## γ-InSe:N (R3m) with 6.25% of Se replaced by N (1.1 × 10^21 cm^-3), bulk layered crystal, periodic array of neutral dopants, site beside 3 In (in its layer's upper half, along z), at the undoped r2SCAN+rVV10 lattice, a competing form, moved to the site beside 3 In (in its layer's lower half, along z), site symmetry 3m
r²SCAN+rVV10 results
remark: not checked against measurements
energy relative to the preferred configuration with 3m site symmetry: 0.01 eV
average N nearest-neighbor distance: 2.173 Å
magnitude of the N off-centring from the lattice site: 0.65 Å
magnetic moment per dopant atom: 0.98 μ_B